Mo at an Hf site in a-Hf41Si11N48, mean of the per-site values | PBEsol on r²SCAN geometries (remark: not checked against measurements; a learned potential made the glass; the electronic state varies in some hops; some hops differ from the host atom's; sites were chosen for an easy hop of the host's atom) | excess activation energy of vacancy-mediated hopping over Hf's own (hop barrier difference less vacancy binding): 0.24 eV